First-principles data

AgZn2GaO4 (I-42m, #121), neutral Ga on the Ag site, 32-atom supercell, referenced to the pure elements | GGA-PBEsol | defect formation energy -1.2 eV
PbCd5S2Se4 (Cm, #8), neutral vacant Cd site (site 2 of 5), 36-atom supercell, referenced to the pure elements | r2SCAN meta-GGA | defect formation energy 2.2 eV
NbWRuCo5 (Pmm2, #25), neutral W on the Nb site, 32-atom supercell, referenced to the pure elements | rev-vdW-DF2 (remark: doubtful: it includes the strain energy of another functional's geometry) | defect formation energy 0.4 eV
TiGeO4 (Cm, #8), neutral H in an interstitial position, 36-atom supercell, referenced to the pure elements | GGA-PBEsol | defect formation energy 0.0 eV
Ta4V3 (P6/mmm, #191), neutral vacant vanadium site, 28-atom cell, V-rich growth conditions | vdW-DF3-opt2 (remark: doubtful: it includes the strain energy of another functional's geometry) | defect formation energy 2.8 eV
LaIr2Zn2B (P4/mmm, #123), neutral vacant La site, 24-atom supercell, referenced to the pure elements | r2SCAN meta-GGA | defect formation energy 3.7 eV
Ti2NiAl (I4/mmm), neutral Al vacancy, 32-atom cell, from the pure elements | PET-OMat-S (machine-learned potential) | defect formation energy 3.1 eV
CaYPd8B2 (P-31m, #162), neutral Y on the Pd site (13-fold site), 36-atom supercell, referenced to the pure elements | GGA-PBEsol | defect formation energy 1.0 eV
Ga6P4AsSb (Pm, #6), neutral Sb on the P site (site 1 of 4), 24-atom supercell, referenced to the pure elements | r²SCAN+D3(BJ) (remark: doubtful: it includes the strain energy of another functional's geometry) | defect formation energy 0.9 eV
La5InAl4 (P4/mmm, #123), neutral vacant La site (site 3 of 3), 40-atom supercell, referenced to the pure elements | GGA-PBEsol | defect formation energy 1.8 eV
Bi2Se3 (P21/m, #11), neutral vacant Bi site (site 1 of 2), 40-atom cell, Se-rich growth conditions | PET-OMAD-S (machine-learned potential) | defect formation energy 1.2 eV
Mo3VTe8 (P-6m2), neutral Mo vacancy (site 1 of 2), 36-atom cell, from the pure elements | MACE-MPA-0 (machine-learned potential) (remark: doubtful: it includes the strain energy of another functional's geometry) | defect formation energy 2.1 eV
CsAuI4O12 (C2, #5), neutral vacant O site (site 4 of 6), 36-atom supercell, referenced to the pure elements | TM (remark: doubtful: it includes the strain energy of another functional's geometry) | defect formation energy 1.5 eV
TaW5Mo6 (Immm, #71), neutral vacant Mo site (next to 2 Ta and 6 W), 24-atom supercell, referenced to the pure elements | r2SCAN meta-GGA | defect formation energy 3.6 eV
MgGa2SnN4 (Pm), neutral Mg-on-Sn antisite, 32-atom cell, from the pure elements | MS-PBEl (remark: doubtful: it includes the strain energy of another functional's geometry) | defect formation energy 1.1 eV
Zr5Pb3 (P63/mcm, #193), neutral Pb on the Zr site (5-fold site), 32-atom cell, Pb-rich growth conditions | r²SCAN+SOC (remark: doubtful: it includes the strain energy of another functional's geometry) | defect formation energy 1.4 eV
Ge3P4 (P-43m, #215), neutral Ge on the P site, 28-atom cell, Ge-rich growth conditions | MACE-MPA-0 (machine-learned potential) | defect formation energy 0.2 eV
CuIn2Se3Cl (P1, #1), neutral vacant In site (site 2 of 2), 35-atom supercell, referenced to the pure elements | DFT-LDA (remark: doubtful: it includes the strain energy of another functional's geometry) | defect formation energy 2.6 eV
Ta3Ir5 (Cmmm, #65), neutral vacant Ta site (next to 8 Ir and 4 Ta), 32-atom cell, Ir-rich growth conditions | r2SCAN meta-GGA | defect formation energy 0.9 eV
Co4InSe8 (F-43m, #216), neutral In on the Co site, 26-atom supercell, referenced to the pure elements | DFT-LDA (remark: doubtful: it includes the strain energy of another functional's geometry) | defect formation energy -0.2 eV
V6IrAl (Pm-3), neutral Ir vacancy, 32-atom cell, from the pure elements | PET-OMAD-S (machine-learned potential) | defect formation energy 5.0 eV
ScCu9Al2 (C2/m, #12), neutral vacant Cu site (6-fold site), 36-atom supercell, referenced to the pure elements | r²SCAN+D3(BJ)-ATM (remark: doubtful: it includes the strain energy of another functional's geometry) | defect formation energy 0.5 eV
Ti2Ir6B (P4/mmm), neutral Ir vacancy (13-fold site), 36-atom cell, from the pure elements | GAM (remark: doubtful: it includes the strain energy of another functional's geometry) | defect formation energy 2.4 eV
Mg3ZnO4 (Imm2, #44), neutral Cu in an interstitial position, 32-atom supercell, referenced to the pure elements | r2SCAN meta-GGA | defect formation energy 5.5 eV